First-principles data

La5YCl6 [No. 8] by rVV10 => average bond length from Y to its 3 closest atoms 2.709 Å, average bond length from La to its 3 closest atoms 2.951 Å